Calculated properties

quartz (SiO2) (space group P3221), N_i defect, charge -2, spin 1/2, about C1 symmetry, nucleus: O with 2 Si at 1.59 to 1.62 Å, 3.1 Å from the atom with the most spin; DD-PBE0 on HSE06 geometries (remark: this charge is never the stable one); ¹⁷O isotropic hyperfine coupling constant -3.00 MHz; uniaxial hyperfine constant b of the oxygen-17 nucleus (A∥ = a + 2b) -0.75 MHz; ¹⁷O quadrupole coupling constant -5.65 MHz; Voronoi spin population of the atom 0.005 electrons
monoclinic HfO2, B_i defect, charge 0, spin 1/2, about C1 symmetry, nucleus: O with 1 B at 1.50 Å and 3 Hf at 2.11 to 2.35 Å, 1.5 Å from the atom with the most spin; r²SCAN on HSE06 geometries (remark: this charge is never the stable one; in a test radical the isotropic part was over 25% off the all-electron value); ¹⁷O isotropic hyperfine coupling constant -35.1 MHz; uniaxial hyperfine constant b of the oxygen-17 nucleus (A∥ = a + 2b) -10.2 MHz